{"compound": "H-covered GaN(0001)-2×2 with N adatoms", "system": "neutral C atom on N's site, 1.05 nm² cell", "method": "HSE06-D3(BJ)//r²SCAN+rVV10", "remark": "r2SCAN+rVV10 missed its lab check; the polar slab has an unscreened field", "segregation energy, 6th atomic layer → 2nd atomic layer (negative = favourable) [eV]": -0.84, "segregation energy from the sixth to the fourth atomic layer, negative if favourable [eV]": -0.06}
{"compound": "4H-SiC(000-1) surface covered with H atoms", "system": "neutral Sn atom on Si's site, A_cell = 0.98 nm²", "method": "RPBE//r²SCAN+rVV10", "remark": "r2SCAN+rVV10 missed its lab check", "segregation energy from the sixth atomic layer to the second atomic layer (negative if favourable) [eV]": -0.16, "segregation energy from the sixth atomic layer to the fourth atomic layer (negative if favourable) [eV]": 0.00}